First-principles data

orthorhombic RhGe, (001) slab, 6.5 Å thick film
functional: GGA-PBEsol
nearest-neighbor distance averaged over all atoms: 2.436 Å
distance between the top and bottom atomic planes of the slab: 5.442 Å
minimum interatomic distance: 2.430 Å

Hf5ZrN6 [P-6m2, no. 187]
functional: r2SCAN meta-GGA
formation energy: -1.97 eV/atom

ordered Cd0.5Zn0.5Se [P3m1, no. 156], (11-20) slab, 8.3 Å thick film
functional: PW91
E_vac − E_CBM: 4.07 eV

ordered Na0.5Li0.5GeSiN3 [Cm, no. 8]
functional: GGA-PBE
average volume per atom: 11.3 Å³/atom